Calculated properties

| compound | case | theory | remark | result |
|---|---|---|---|---|
| cobalt at the Σ3 (112)[1-10] symmetric tilt grain boundary in fcc copper | solute coverage of one atom per 0.63 nm² | r2SCAN | not checked against measurements | surface segregation energy from a substitutional site in bulk Cu, solute at its most stable site on either fracture surface (negative if bound) 0.01 eV |
| S at the Cu(111)/B1-TaN(111) CSL interface (Ta termination) | area per solute 0.72 nm², supercell with 13:9 surface cells, rotation angle 13.9°, in-plane strains in TaN of -2.3% and -2.3% | r2SCAN | not checked against measurements; an idealized interface, with no sites tried inside the TaN; the partner has distorted; the conductor would break within itself first | surface segregation energy E_seg^surf relative to substitution in bulk Cu, solute on the Cu fracture surface (negative if bound) -2.21 eV |